DFT results

underdense amorphous InGaZnO4 of density 5.53 g/cm³, O atom (bonded to 2 In and 1 Zn; 3.86 Å from the defect) at an O vacancy holding two H (charge 0; as two H on metals; the missing O was bonded to 4 In; nearest metals In at 2.1 Å, In at 2.3 Å, In at 2.3 Å, In at 2.5 Å and Zn at 3.5 Å); r2SCAN meta-GGA (remark: such values missed their lab check; a learned potential made the glass; the structure isn't a minimum in HSE06); quadrupole coupling C_Q of ¹⁷O: 5.19 MHz; field-gradient asymmetry η: 0.44